DFT results

## TiTa2Nb3C3 [R3], neutral Ti vacancy, 36-atom cell, from the pure elements
GGA-PBEsol results
energy of formation: 5.37 eV

## InSb₃STe₅ [Cm, #8]
PET-OMAD-S+D3(BJ) (machine-learned potential) results
lowest optical-branch frequency at the BZ center (negative for an imaginary mode): 42.63 1/cm